formula & symmetry & functional & result \\
\hline
cubic F$_{6}$Fr$_{3}$Rh & Fm$\bar{3}$m, #225 & r2SCAN+SOC & valence split off energy 0.24 eV; valence spin splitting 0.00 meV; valence spin splitting coefficient α 0.00 eV Å; conduction spin splitting 0.00 meV; conduction spin splitting coefficient α 0.00 eV Å \\
rhombohedral F$_{6}$RhY & R$\bar{3}$, #148 & r2SCAN+SOC & valence split off energy 0.24 eV; valence spin splitting 0.00 meV; valence spin splitting coefficient α 0.00 eV Å; conduction spin splitting 0.00 meV; conduction spin splitting coefficient α 0.00 eV Å \\
Zn2SnGeAs4 & I-4 & r2SCAN+SOC & valence split off energy 0.31 eV; valence spin splitting 0.00 meV; conduction spin splitting 0.00 meV; conduction spin splitting coefficient α 0.11 eV Å \\
cubic Cu$_{2}$MoO$_{4}$ & Fd$\bar{3}$m, #227 & r2SCAN+SOC & valence split off energy 0.046 eV; valence spin splitting 0.00 meV; valence spin splitting coefficient α 0.00 eV Å; conduction spin splitting 0.00 meV; conduction spin splitting coefficient α 0.00 eV Å \\